Simulation summary

crystal & symmetry & system & method & lowest optical phonon at the zone centre (negative if imaginary) [cm⁻¹] \\
\hline
elemental sulfur & Cmme & at 0.5 GPa & r2SCAN+D3(BJ) & 72.68 \\
As1 O4 Ru1 & I41md & - & GGA-PBEsol & 129.8 \\
H4 K1 Na1 Rb2 & Cmmm & - & DFT-LDA & -73.63 \\
Ag1 Cl6 Fr2 Mo1 & Fm-3m & - & optPBE-vdW & 40.98 \\
titanium(III) nitride & P-6m2 & - & DFT-LDA & 508.7 \\
Be1 S4 Te1 Zn4 & R3m & -2.4% uniaxial strain along [11-20] & PET-MAD-S 1.6 (machine-learned potential) & 38.42 \\
Cu2 Nb1 Zr1 & P4mm & - & GGA-PBEsol & 134.8 \\
Tl3AsSe3 & R3m & at 0.5 GPa & PET-MAD-S 1.6 (machine-learned potential) & 23.40 \\